Computed values

Q: What does r²SCAN+rVV10 give for initially bare rutile GeO2(110), after adsorbing 5.6 HF per nm² (1.07 nm² cell) (remark: sensitive to the slab's thickness)?
A: The mean Bader charge before modification of surface O bonded to 1 H of the added atoms is -1.23 e, the mean net atomic charge (Bader) after modification, surface O with 1 added H neighbours is -1.25 e, the mean d(O–Ge) of intact back bonds, pre-modification, surface O receiving 1 added H is 1.787 Å and the post-modification average O–Ge back-bond distance (unbroken bonds) at surface O sites with 1 added H is 1.921 Å.

Q: What does ωB97M-V//ωB97X-D3(BJ) give for the gas-phase protolysis Rh(EtCp)(chd) + PH3 → Rh(PH2)(chd) + EtCpH (EtCpH: 1-ethylcyclopentadiene, chd: 1,3-cyclohexadiene)?
A: The Eckart κ(T) for the highest transition state at T = 100 °C is 1, the Eckart κ(T) for the highest transition state at T = 200 °C is 1, the Eckart κ(T) for the highest transition state at T = 300 °C is 1 and the Eckart κ(T) for the highest transition state at T = 400 °C is 1.

Task: estimate the result of a mean-field microkinetic model on optB88-vdW//rev-vdW-DF2 (worse than guessing on published processes) for the thermal ALD cycle MoF₆ → purge → SiHCl₃ → purge → H₂ → purge for Mo₅Si₃ on the Si-terminated (110) surface of Mo₅Si₃ (doses: 10 Pa for 2 s then 100 Pa for 10 s then 100 Pa for 10 s, with 5 s purges) (remark: this model missed its lab check; saturation is unsure, as dense layers rebuild the surface; no growth of Mo5Si3, with solid MoF3 favoured; that may be false, as this functional puts deposition too far uphill).
Answer: net GPC (Mo, 100 °C) 0.00 atoms/nm² and net GPC (Si, 100 °C) 0.00 atoms/nm²

Q: What does harmonic transition-state theory on RPBE//rev-vdW-DF2 give for the elementary step Mo(PF₃)₆* → Mo(PF₃)₅* + PF₃* on Mo(110) in the presence of 1.7 preadsorbed PF₃ per nm² (1.75 nm² cell) (remark: a lower path, on which other bonds change too, may exist; only an estimate, as no saddle converged; may be too fast, as any rise to the separated fragments isn't counted; the reactant is unbound in this method, so this means little)?
A: The log10(k_f/s⁻¹) at 200 °C is -13.2, the log10(k_f/s⁻¹) at 300 °C is -8.7 and the log10(k_f/s⁻¹) at 400 °C is -5.5.

Q: What does HSE06 ΔSCF give for an O atom (bonded to 1 Al at 1.76 Å, 1 Ga at 1.81 Å and 1 Zn at 2.04 Å; 4.7 Å from the defect's centre; 0.1 Å into the amorphous InGaZnO4 from the interface) at an O vacancy (charge 0; 0.2 Å into the amorphous InGaZnO4 from the interface) in a stack of amorphous Al₂O₃/amorphous InGaZnO₄ heterostructure (remark: atoms' shifts narrowly missed their lab check; one small model of the interface)?
A: The defect-induced shift in the O 1s binding energy of the same atom is -0.06 eV.

Task: estimate the HSE06 ΔSCF on r²SCAN geometries result for the O atom (of those within 4 Å) whose 1s level changes most at an O vacancy holding one H (charge +1) in amorphous In-Ga-Zn oxide (In:Ga:Zn = 5:1:6) (remark: not checked against measurements; a learned potential made the glass; without the cell's charged background, about 0.2 eV higher per unit of positive charge; some sites include a lasting rearrangement of the glass).
Answer: ΔE_B(O 1s) relative to the O average in the defect-free film (mean of 21 sites) 0.16 eV, O 1s BE shift vs. the defect-free film's O mean (lowest of 21 sites) -0.68 eV, O 1s core-level shift (CLS) from the mean O 1s BE of the defect-free film, maximum across 21 sites 0.85 eV, O 1s core-level shift (CLS) from the mean O 1s binding energy of the defect-free film, averaged over the 3 sites with 2 In and 1 Ga nearest neighbours 0.28 eV, O 1s core-level shift (CLS) from the mean O 1s binding energy of the defect-free film, averaged over the 3 sites with 2 In and 1 Zn nearest neighbours 0.09 eV and O 1s core-level shift (CLS) from the mean O 1s binding energy of the defect-free film, averaged over the 7 sites with 1 In and 3 Zn nearest neighbours 0.11 eV

Q: What does LAK on r²SCAN geometries give for a Ga atom (bonded to 4 O; 3.35 Å from the defect) at interstitial H (charge -1; as H on metal; nearest metals Ga at 1.6 Å, In at 1.9 Å, Ga at 2.9 Å, In at 3.3 Å and Ga at 3.4 Å) in amorphous mixed oxide of indium, gallium and zinc in the atomic proportions 2:3:1 (remark: such values missed their lab check; a learned potential made the glass; usually not the lowest form at this charge; includes a lasting rearrangement of the glass)?
A: The NQCC C_Q for Ga-71 is 30.4 MHz.

Task: estimate the optB86b-vdW on r²SCAN geometries result for gold diffusion by exchange with a vacancy in IrSi (#62) (on Si's site, paired with a vacancy of Si, axes b < a < c) (remark: not checked against measurements).
Answer: solute–vacancy binding energy (positive = attractive) 0.53 eV

Task: estimate the transition-state theory on RPBE with r²SCAN+rVV10's prefactor result for one W adatom on the Cu(110) surface biaxially compressed by 1.5% (remark: not checked against measurements; the adatom is metastable, as it's lower once it enters or rearranges the surface; the adatom is partly embedded, or the surface buckles under it).
Answer: surface-diffusion hop rate per path, second-lowest-barrier direction, 25 °C 1.9e-19 s⁻¹, surface-diffusion hop rate per path, second-lowest-barrier direction, 100 °C 4.1e-13 s⁻¹, surface-diffusion hop rate per path, second-lowest-barrier direction, 250 °C 6.7e-06 s⁻¹ and surface-diffusion hop rate per path, second-lowest-barrier direction, 400 °C 0.067 s⁻¹

Task: estimate the DFT (r2SCAN) result for an O atom (bonded to 1 In and 2 Zn; 3.77 Å from the defect) at an O vacancy (charge +2; the missing O was bonded to 1 Ga and 2 Zn; nearest metals Zn at 2.0 Å, Ga at 2.4 Å, Zn at 2.7 Å, Zn at 2.8 Å and Ga at 3.3 Å) in amorphous In-Ga-Zn oxide (In:Ga:Zn = 2:1:3) (remark: not checked against measurements; a learned potential made the glass; includes a lasting rearrangement of the glass; without the cell's charged background, about 0.2 eV higher per unit of positive charge; with the core hole its sign may differ).
Answer: initial-state O 1s core-level binding energy shift relative to the O average in the defect-free film -0.19 eV and initial-state chemical shift of the O 1s XPS binding energy from the same atom's defect-free value 0.48 eV

Task: estimate the DFT (r2SCAN) result for an O atom (bonded to 2 In and 2 Ga at 1.89 to 2.49 Å) in non-crystalline In-Ga oxide of metal composition In:Ga = 2:1 (defect-free, quenched sample 6) (remark: such values missed their lab check; a learned potential made the glass).
Answer: ¹⁷O NMR quadrupolar coupling parameter C_Q 3.41 MHz and electric field gradient asymmetry parameter 0.56

Q: What does DFT (PBEsol) give for the band of the torsion of OH bonded to Hf (mixed with the motion of the slab's own bonds; one mode per cell) at the reacting site before the step O-H* + TiCl4 → O-TiCl3* + HCl on hydroxylated monoclinic HfO₂(1̄11) with terminal and bridging OH densities of 2.3 and 2.3 nm⁻² respectively (1.3 nm² cell) (remark: not checked against measurements; less sure, as it couples to atoms that were held)?
A: The infrared intensity per cell for polarization perpendicular to the surface is 30 km/mol.